Calculated properties

MoReTe$_4$ in P$\bar{6}$m2, #187
functional: PBE+D3(BJ)
unit-cell edge length a: 3.524 Å
c-axis length: 13.38 Å
density ρ: 9.145 g/cm³
average nearest-neighbour interatomic distance: 2.700 Å
shortest Re nearest-neighbour distance: 2.683 Å
longest center-to-vertex distance in the Re coordination polyhedron: 2.683 Å

cuprite Cu$_2$O, shear strain of +1.5% between the [001] and [110] directions
functional: PBE+D3(BJ)
theoretical E$_g$^dir: 0.480 eV
measured: unstrained Cu2O (cuprite, Pn-3m): band gap = 2.06 eV

Mg3Cd2O5 in Immm, +1% biaxial strain in the (001) plane
functional: PBE
m$_e$*: 0.25 m_e

AlAs$_3$BGa in P6$_3$mc, #186
functional: HSE06
theoretical energy band gap: 0.00 eV